First-principles data

Cu2CdSnSe4 (Pmm2) | HSE (remark: doubtful: it includes the strain energy of another functional's geometry) | E_form -0.4 eV atom⁻¹
LiTiRhPb (F-43m), on the lattice of LiZrRhPb | optB88-vdW | bulk elastic modulus 75 GPa